Calculated properties

## densified amorphous SiO2, one HF molecule, at one cell's bottleneck, in a ring of 6 Si and 6 O atoms, centred 1.8 Å from the nearest atom of the undisturbed glass, closest contact H to O 1.38 Å
transition-state theory on r2SCAN+rVV10 results
remark: not checked against measurements; the glass is a bond-switching model; may hold only below about 10^4 Pa; uncertain by an order of magnitude or more; a real film may be far more permeable
common logarithm of that cell's permeation coefficient in mol/(m s Pa) for a dilute gas at 25 °C: -33.7